First-principles data

When a neutral Ba vacancy defect (site 1 of 2) in Ba₃ZrRu₂O₉ (P6₃/mmc) (pure-element reservoirs, 30-atom supercell) is calculated with DFT (r2SCAN), the formation enthalpy is 6.7 eV. We ran PET-OMat-S (machine-learned potential) on a neutral In-on-Bi antisite in In₂SbBi (I-42d) (pure-element reservoirs, 32-atom supercell) and found that its formation enthalpy is 0.8 eV.